Computed values

Formula & Space group & Functional & Remark & Heat of formation [eV atom⁻¹] \\
\hline
Ta3PdSi3 & C2/m & TM & doubtful: it includes the strain energy of another functional's geometry & -0.57 \\
V4Co4SiGe3 & P-43m & PET-OMat-S (machine-learned potential) & - & -0.42 \\